{"compound": "clean Cu2O(111)", "system": "ordered monolayer of the carboxylic acid C13H10O2 (R-COOH → RCOO* + H*, R = biphenyl-4-yl, H* on a surface anion), coverage 3.23 molecules nm⁻², 1 per surface cell", "method": "optB88-vdW on rev-vdW-DF2 geometries", "remark": "not checked against measurements; a non-stoichiometric surface may be more stable; protons moved, so the layer isn't quite the equation's product; includes a rearrangement of the surface", "SAM formation energy per molecule vs the unfunctionalized surface and gas-phase precursor (negative if exothermic) [eV]": -2.47}
{"compound": "amorphous In-Zn-O with In:Zn = 5:1", "system": "O atom (bonded to 3 In and 1 Zn; 3.29 Å from the defect) at an O vacancy (charge 0; the missing O was bonded to 4 In; nearest metals In at 1.8 Å, In at 2.0 Å, In at 2.8 Å, In at 2.8 Å and In at 3.7 Å)", "method": "LAK on r²SCAN geometries", "remark": "such values missed their lab check; a learned potential made the glass; the structure isn't a minimum in HSE06; it may ionize in a larger cell; includes a lasting rearrangement of the glass", "¹⁷O quadrupole coupling C_Q (eQV_zz/h) [MHz]": 3.62}